Computed values

crystal  space group  case  functional  remark  result
Rh₃Bi₂Se₂  C2/m, no. 12  P_Se, 25% P-doped  LDA  -  density of states within about 0.4 eV of the Fermi level 0.497 states/eV per atom
Mg₂RuIn  Cmcm, no. 63  -  PBEsol  -  density of states within about 0.4 eV of the Fermi level 0.553 states/eV per atom
A15 Ti₃Au  -  Co_Au, 12.5% Co-doped  rMS-RPBEl  -  density of states within about 0.4 eV of the Fermi level 1.108 states/eV per atom
Ru5CuAl6  C2/m  -  HSE06  -  density of states within about 0.4 eV of the Fermi level 0.277 states/eV per atom
2H-NbSe₂  P6₃/mmc, no. 194  W_Nb, substituted fraction x = 1/8  LDA  -  density of states within about 0.4 eV of the Fermi level 0.670 states/eV per atom
YNi2In  P63/mmc  neutral Ni vacancy, 32-atom cell  r2SCAN  -  density of states within about 0.4 eV of the Fermi level 0.651 states/eV per atom
CuAu-type NiPt  -  Mo_Pt, substituted fraction x = 1/16  PBEsol  -  density of states within about 0.4 eV of the Fermi level 1.522 states/eV per atom; spin polarisation near the Fermi level -16.41 %; largest spin moment on one atom 0.409 μB
Ga₇AlN₆As₂  P3m1, no. 156  Si_Ga (site 4 of 7), substituted fraction x = 1/21  HSE06  -  density of states within about 0.4 eV of the Fermi level 0.092 states/eV per atom
Ir₂Co  C2/m, no. 12  -  HSE12s  -  density of states within about 0.4 eV of the Fermi level 0.565 states/eV per atom; spin polarisation near the Fermi level 0.48 %; largest spin moment on one atom 2.523 μB
Mo₃ReS₆Se₂  Imm2, no. 44  -  HSE06+D3(BJ)  -  density of states within about 0.4 eV of the Fermi level 0.181 states/eV per atom
TiSi₂NbC₄  P3m1, no. 156  -  r2SCAN  -  density of states within about 0.4 eV of the Fermi level 0.259 states/eV per atom
LiLaSn2  Cmcm  Lu substituting for La, 25% Lu  MGGAC  doubtful: the cells may differ in a second way, such as a distortion that only some of them made, so their differences needn't come from the stated change  density of states within about 0.4 eV of the Fermi level 0.222 states/eV per atom
TaWC  P-3m1, no. 164  neutral Vac_C (next to 6 W), simulation box of 48 atoms  HSE12s  -  density of states within about 0.4 eV of the Fermi level 0.285 states/eV per atom
CaPd₄Al₆  P-6m2, no. 187  neutral Alᵢ, simulation box of 33 atoms  AM05  -  density of states within about 0.4 eV of the Fermi level 0.324 states/eV per atom
Hf₃Zr₂N₅  Cm, no. 8  neutral Vac_N (site 3 of 5), simulation box of 30 atoms  PBEsol  -  density of states within about 0.4 eV of the Fermi level 0.376 states/eV per atom
PtNi2CuAl4  P4mm  Ge substituting for Al (next to 6 Al and 8 Ni), 1 in 16  optB86b-vdW  -  density of states within about 0.4 eV of the Fermi level 0.339 states/eV per atom